Simulation summary

Formula  Space group  Theory  Result
Sr2Ag3ZnAl4 intermetallic  #115  r2SCAN  plasma frequency 5.44 eV; rms Fermi velocity 7.39 ×10⁵ m/s; resistivity times mean free path 12.7 ×10⁻¹⁶ Ω m²; lowest plasma frequency 4.82 eV; highest plasma frequency 5.72 eV; resistivity times mean free path along best axis 11.1 ×10⁻¹⁶ Ω m²
cesium thulium manganese telluride CsTmMnTe3  #63  r²SCAN+rVV10  quadrupole coupling size (Mn) 18.7 MHz; highest NQR line (Mn) 5.55 MHz
Nb3CrMn8 intermetallic  #8  r2SCAN  states at the Fermi level 0.61 per eV per atom
Cs2MnGeBr6  Fm-3m  r²SCAN+U+rVV10 shifted to the HSE06 gap  onset of direct absorption at 10 per μm 3.46 eV; direct absorption at 589 nm 0.00 per μm; efficiency of an ideal solar cell 0.5 μm thick by direct absorption 3.7 %
lanthanum palladium zinc germanide La2Pd3ZnGe4  #115  r2SCAN  mean Bader charge (La) 1.59 e; mean Bader charge (Pd) -0.80 e; mean Bader charge (Zn) 0.12 e; mean Bader charge (Ge) -0.22 e
mercury zinc selenide HgZnSe2  #115  HSE06  theoretical least direct gap 0.91 eV; theoretical band gap with spin-orbit coupling 0.78 eV; theoretical least direct gap with spin-orbit coupling 0.78 eV
Mg5Ga3 intermetallic  #65  r2SCAN  interband ε2 (3 eV) 9.1; interband ε2 (5 eV) 1.5
CaVO5As  #4  r²SCAN shifted to the HSE06 gap  refractive index at 589 nm (along c) 1.85; refractive index at 589 nm (along b) 1.89; refractive index at 589 nm (along a) 4.25
C15H12O2S  #2  r²SCAN+rVV10  mean electron mass 6.40 m_e
MnIrPdAl intermetallic  #119  r2SCAN  unscreened plasma energy of free electrons 3.19 eV; least unscreened plasma energy over polarisations 2.88 eV; lowest plasmon 17.34 eV; plasmonic quality −ε1/ε2 at 633 nm 0.03; sunlight absorbed by an opaque piece 41 %; daylight through a 10 nm film 18 %
Ti6OS2  #12  r2SCAN  resistivity times mean free path along worst axis 28.5 ×10⁻¹⁶ Ω m²
Ca2ZnSn intermetallic  #225  r2SCAN  electrons per atom (filled shells, Zn 3d) 10; band centre from the Fermi level (filled shells, Zn 3d) -7.62 eV; electrons per atom (filled shells, Sn 5s) 1.7; band centre from the Fermi level (filled shells, Sn 5s) -7.43 eV; electrons per atom (filled shells, Sn 5p) 4.3; band centre from the Fermi level (filled shells, Sn 5p) -1.95 eV